First-principles data

[r²SCAN+rVV10, against HSE06's band edges] orthorhombic SbSe2 [No. 36], interstitial H (H_i): donor transition level below the conduction band minimum = 0.85 eV, acceptor transition level relative to the valence band maximum = 0.36 eV, depth of the defect's deepest level from the nearer band edge = 0.36 eV, formation energy of H_i⁺ at the VBM = 0.93 eV